Computed values

Within PBE, a (110) slab of MoWGe2Si2 (space group P4mm, tetragonal) (film thickness 7.0 Å) is found to have a N(E) within ~0.2 eV of E_F of 0.732 states/eV per atom.
The (100) surface of RhCo (space group Pmmn) (6.5 Å film) was studied in r2SCAN, where its N(E) within ~0.2 eV of E_F equals 0.836 states/eV per atom, its spin polarization near the Fermi level equals -35.12 % and its max. atomic spin moment m_s equals 2.182 μB.
Within PW91, MgTi (space group Pm-3m, cubic) is found to have a N(E) within ~0.2 eV of E_F of 0.840 states/eV per atom and a Fermi velocity averaged over the Fermi surface of 2.036 10⁵ m/s.
HfVS4 (space group P2/m) was studied in optB88-vdW, where its N(E) within ~0.2 eV of E_F equals 0.474 states/eV per atom, its spin polarization near the Fermi level equals 84.78 % and its max. atomic spin moment m_s equals 1.028 μB.
Within PBE, Fe2P-type Pt2Ge is found to have a N(E) within ~0.2 eV of E_F of 0.200 states/eV per atom.
Within PW91, Heusler MnRh2Ge (space group Fm-3m) is found to have a N(E) within ~0.2 eV of E_F of 0.483 states/eV per atom, a Fermi velocity averaged over the Fermi surface of 4.027 10⁵ m/s, a spin polarization near the Fermi level of 13.22 % and a max. atomic spin moment m_s of 3.808 μB.
A (110) slab of fcc platinum (film thickness 12.6 Å) was studied in PBE, where its N(E) within ~0.2 eV of E_F equals 1.905 states/eV per atom.
A sheet of Sr2CuO2I2 (space group I4/mmm) (2 layers) was studied in PBE+D3(BJ) (remark: doubtful), where its N(E) within ~0.2 eV of E_F equals 0.147 states/eV per atom.
Within WC, WC-type niobium nitride is found to have a N(E) within ~0.2 eV of E_F of 0.116 states/eV per atom.
A (101) slab of theta-CuAl2 (film thickness 5.6 Å) was studied in PBEsol, where its N(E) within ~0.2 eV of E_F equals 0.399 states/eV per atom.
A (100) slab of tetragonal diplatinum silicide (film thickness 6.0 Å) was studied in PBE, where its N(E) within ~0.2 eV of E_F equals 0.317 states/eV per atom.
Within LDA, a (010) slab of RuNiCo (space group Imm2, orthorhombic) (film thickness 3.5 Å) is found to have a N(E) within ~0.2 eV of E_F of 2.407 states/eV per atom.
A (11-20) slab of Hf2CH (space group R-3m, rhombohedral) (film thickness 8.2 Å) was studied in PBEsol, where its N(E) within ~0.2 eV of E_F equals 0.530 states/eV per atom.
Within PBEsol, a (100) slab of Os2LuSi2 (space group I4/mmm, tetragonal) (film thickness 4.1 Å) is found to have a N(E) within ~0.2 eV of E_F of 0.980 states/eV per atom.
Within PBE, a (100) slab of Ni2PtFe3 (space group Cmmm, orthorhombic) (film thickness 7.3 Å) is found to have a N(E) within ~0.2 eV of E_F of 1.088 states/eV per atom, a spin polarization near the Fermi level of -66.77 % and a max. atomic spin moment m_s of 3.029 μB.
Within PBEsol, a (110) slab of NiRuGe2 (space group P4/mmm, tetragonal) (film thickness 8.5 Å) is found to have a N(E) within ~0.2 eV of E_F of 0.653 states/eV per atom.
Within vdW-DF-cx, a (11-20) film of WN (about 7 Å thick, with Ta for the outermost W) is found to have a N(E) within ~0.2 eV of E_F of 0.492 states/eV per atom.
Within PBEsol, a (10-10) slab of TaCrC2 (space group R-3m, rhombohedral) (film thickness 5.3 Å) is found to have a N(E) within ~0.2 eV of E_F of 0.502 states/eV per atom, a spin polarization near the Fermi level of 2.45 % and a max. atomic spin moment m_s of 0.636 μB.
Within PBE, PbSiGe2 (space group R3m, rhombohedral) is found to have a N(E) within ~0.2 eV of E_F of 0.142 states/eV per atom, a Hill shear modulus of 27.42 GPa, a polycrystalline Young's modulus (Hill) of 68.82 GPa, a stiffness matrix element C11 of 84.81 GPa, a stiffness matrix element C12 of 29.50 GPa and a stiffness matrix element C13 of 25.38 GPa.
A (110) slab of Cu3Ni (space group Pmmm, orthorhombic) (film thickness 8.2 Å) was studied in PBEsol (remark: doubtful), where its N(E) within ~0.2 eV of E_F equals 0.608 states/eV per atom.
A (111) slab of Ru3Sb (space group Pm-3m, cubic) (film thickness 9.0 Å) was studied in PBEsol, where its N(E) within ~0.2 eV of E_F equals 1.619 states/eV per atom.
Within PBE+D3(BJ), a freestanding sheet of ReW2S6 (space group Cm, monoclinic) (2 monolayers) is found to have a N(E) within ~0.2 eV of E_F of 0.482 states/eV per atom.
Within PBEsol, a (110) slab of ruthenium aluminide (RuAl) (thickness ~11 Å, Ti replacing the outermost Al atoms) is found to have a N(E) within ~0.2 eV of E_F of 0.712 states/eV per atom.
Within LDA, VHfSi (space group P4/nmm, tetragonal) is found to have a N(E) within ~0.2 eV of E_F of 0.460 states/eV per atom.